Simulation summary

Mo (Im-3m, No. 229), pair of substitutional Al and Ti atoms on the Mo sublattice, 108-site supercell, 5.23 Å apart, on lattice sites 5.23 Å apart, sharing no host neighbours | r²SCAN | closest Ti-Mo contact 2.74 Å | displacement of Ti from the ideal lattice site 0.00 Å